Computed values

Task: estimate the r2SCAN+rVV10 result for Pb2CrS2Br2 [I4/mmm].
Answer: CBM effective mass 0.33 m_0

Q: What does r2SCAN meta-GGA give for Li$_{6}$CaCd$_{2}$O$_{6}$ [R$\bar{3}$, #148]?
A: The CBM effective mass is 0.49 m_0.

Task: estimate the r2SCAN meta-GGA result for YZn$_{2}$SbO$_{6}$ [R3, #146].
Answer: CBM effective mass 0.33 m_0

Q: What does r2SCAN+rVV10 give for AgCdScI6 [P1]?
A: The CBM effective mass is 1.89 m_0.

Q: What does r2SCAN meta-GGA give for PbHfO3 [R3c]?
A: The CBM effective mass is 0.39 m_0.

Q: What does r2SCAN+rVV10 give for MgZn(OH)$_{4}$ [P2/m, #10]?
A: The CBM effective mass is 0.41 m_0.

Q: What does r2SCAN+rVV10 give for alpha-SnSe [Pnma]?
A: The CBM effective mass is 0.16 m_0.

Task: estimate the r2SCAN meta-GGA result for orthorhombic perovskite YGaO$_{3}$.
Answer: CBM effective mass 0.48 m_0

Q: What does r2SCAN meta-GGA give for wurtzite-derived Mg$_{2}$SbN$_{3}$?
A: The CBM effective mass is 0.25 m_0.

Q: What does r2SCAN meta-GGA give for ReAlSi [Imm2, #44]?
A: The CBM effective mass is 0.56 m_0.

Task: estimate the r2SCAN meta-GGA result for β-zirconium diiodide.
Answer: CBM effective mass 1.02 m_0

Q: What does r2SCAN+rVV10 give for BPS$_{4}$ (boron thiophosphate) [I222, #23]?
A: The CBM effective mass is 1.05 m_0.